Compound  Case  Theory  Remark  Result
4H-silicon carbide  defect pair of O in an interstitial position and N in an interstitial position, 4H polytype, charge -1, Cs symmetry, local vibrational mode: the 3rd highest of 5  PBEsol at r2SCAN's lattice  may lie within the host's longitudinal optical band  harmonic wavenumber 1017 cm-1
unsupported 6-cation-layer slab model of the brookite TiO2 (100) surface  HF adsorbed on both surfaces at 1 per 28 Å² each, indexed to lattice parameters 9.2, 5.4 and 5.1 Å  r2SCAN+rVV10  not checked against measurements; sensitive to the arrangement of H; the k-mesh can miss a band edge  electron affinity (from the bulk band edge, mean of both faces) 5.47 eV
amorphous gallium zinc oxide with an atomic Ga:Zn ratio of 2:1  Ga atom (bonded to 4 O; 3.58 Å from the defect) at interstitial H (charge -1; as H on metal; nearest metals Ga at 1.7 Å, Ga at 1.8 Å, Ga at 3.2 Å, Ga at 3.3 Å and Ga at 3.6 Å)  DFT (r2SCAN)  such values missed their lab check; a learned potential made the glass; usually not the lowest form at this charge; includes a lasting rearrangement of the glass; the sign means little, as η is near 1  quadrupole coupling C_Q of ⁷¹Ga 11.8 MHz; field-gradient asymmetry η 0.92
N on O's site in amorphous Ga2O3  at an O site originally bonded to Ga at 1.81 Å, Ga at 1.89 Å, Ga at 1.90 Å  HSE06 (relaxed in HSE06)  a learned potential made the glass; not checked against measurements, and a related check on crystals missed; the RPA puts such levels lower in energy; one site in one model  transition level below conduction band (+1/-1) 1.39 eV